DFT results

| formula | symmetry | method | result |
|---|---|---|---|
| AgAu4 | I4/m | r²SCAN | calculated SOC-corrected band gap 0.00 eV |
| AgAsK2O4 | I-4 | r²SCAN | CBM effective mass 0.46 m_0 |
| AgAl2Zn2 | R-3m | r²SCAN | rigidity modulus 39.3 GPa; elastic modulus (E) 104 GPa; Poisson's ratio 0.32; density 6.24 g cm⁻³; bulk modulus of elasticity 96.9 GPa; elastic anisotropy index Aᵁ 0.51 |
| LiIn(CN2)2 | Pbcn | r²SCAN | mean Li Bader volume 3.5 Å³; mean In Bader volume 12.2 Å³; mean C Bader volume 6.5 Å³; mean N Bader volume 16.5 Å³ |
| NiPd2Sb2 | Ibam | r²SCAN | elastic constant C11 153 GPa; elastic constant C12 85.9 GPa; elastic constant C13 85.0 GPa; elastic constant C22 195 GPa; elastic constant C23 74.9 GPa; elastic constant C33 206 GPa |
| YMnFeB2 | I-4m2 | r²SCAN | bulk elastic modulus 126 GPa |
| GaNb6Pt | Pm-3 | r²SCAN | slope of ln(magnetic moment) vs. ln(volume) -0.38; bulk modulus of elasticity 194 GPa |
| Bi7C12Fe8La21 | Fm-3m | r²SCAN | principal component of the electric field gradient at the iron site 5.10 ×10²¹ V/m²; Fe-site field-gradient asymmetry parameter 0.30; principal component of the electric field gradient at the carbon site -1.25 ×10²¹ V/m²; C-site field-gradient asymmetry parameter 0.20 |
| TiZn3Zr2 | P4/mmm | r²SCAN | rigidity modulus 54.6 GPa; elastic modulus (E) 142 GPa; Poisson's ratio 0.30; density 6.83 g cm⁻³; bulk modulus of elasticity 117 GPa; elastic anisotropy index Aᵁ 1.7 |
| KLiHgTe2 | I-4m2 | r2SCAN+rVV10 | atomic volume 30 A^3/atom |
| Au2LaPd | Cmcm | r²SCAN | elastic constant C44 31.5 GPa; elastic constant C55 37.2 GPa; elastic constant C66 17.8 GPa |
| Ag4Sn2Sr | P4_2/mnm | r²SCAN | density of states at the Fermi level 0.49 per eV per atom |
| Na3CoF7 | Cm | r2SCAN+U | hole effective mass at 20° from the a* axis 2.3 m_0 |
| Sr2NiPt3Ga4 | P-4m2 | r²SCAN | σ_abs/V for a small spherical nanoparticle in water at λ = 400–700 nm 26 μm²/μm³; σ_abs/V for a small spherical nanoparticle in water at λ = 700–1350 nm 5.1 μm²/μm³ |
| FrH2 | C2/m | r2SCAN+rVV10 | formation energy -0.1 eV/atom |
| F18K2Nb6Sr | R-3 | r²SCAN | conduction-band density-of-states effective mass 38 m_0; N_C (300 K) 5.9e+21 cm⁻³; energy separation to the next conduction band 0.03 eV; valence band DOS mass 29 m_0; effective density of states at the valence band edge at 300 K 3.9e+21 cm⁻³; splitting of the top two valence bands 1.04 eV |